First-principles data

At the DD-r2SCAN level, Ca on Ga's site next to Zr on Ga's site in beta-Ga2O3 (space group C2/m) (in its lowest form at each charge) (remark: the supercell may bias an open shell's anisotropy; not checked against measurements) shows a slope of the formation energy with tensile biaxial strain in the (001) plane (charge +1, Fermi level at the valence band top) of -376 meV/% and a slope of the formation energy with tensile strain under uniaxial stress along [100] (charge +1, Fermi level at the valence band top) of -83 meV/%.

At the DD-r2SCAN level, Mg on Al's site next to Zr on Al's site in alpha-Al2O3 (space group R-3c) (in its lowest form at each charge) (remark: the supercell may bias an open shell's anisotropy; not checked against measurements) shows a slope of the formation energy with tensile biaxial strain in the (001) plane (charge -1, Fermi level at the valence band top) of -574 meV/%, a slope of the formation energy with tensile strain under uniaxial stress along [100] (charge -1, Fermi level at the valence band top, minimum over orientations) of -220 meV/% and a slope of the formation energy with tensile strain under uniaxial stress along [100] (charge -1, Fermi level at the valence band top, maximum over orientations) of -189 meV/%.

At the DD-r2SCAN level, a pair made of a substitutional Ti impurity at the Mg site and a substitutional Li impurity at the Mg site in MgO (most stable geometry for each charge state) (remark: the supercell may bias an open shell's anisotropy; not checked against measurements) shows a slope of the formation energy with tensile biaxial strain in the (001) plane (charge -1, Fermi level at the valence band top, minimum over orientations) of -79 meV/%, a slope of the formation energy with tensile biaxial strain in the (001) plane (charge -1, Fermi level at the valence band top, maximum over orientations) of -44 meV/%, a slope of the formation energy with tensile strain under uniaxial stress along [110] (charge -1, Fermi level at the valence band top, minimum over orientations) of -37 meV/% and a slope of the formation energy with tensile strain under uniaxial stress along [110] (charge -1, Fermi level at the valence band top, maximum over orientations) of -17 meV/%.

At the HSE06 level, a pair made of a F vacancy and a substitutional La impurity at the Ca site in cubic CaF$_2$ (space group Fm$\bar{3}$m) (most stable geometry for each charge state) (remark: the supercell may bias an open shell's anisotropy; not checked against measurements) shows a slope of the formation energy with tensile biaxial strain in the (001) plane (charge +1, Fermi level at the valence band top) of -76 meV/%, a slope of the formation energy with tensile strain under uniaxial stress along [110] (charge +1, Fermi level at the valence band top, minimum over orientations) of -24 meV/% and a slope of the formation energy with tensile strain under uniaxial stress along [110] (charge +1, Fermi level at the valence band top, maximum over orientations) of -16 meV/%.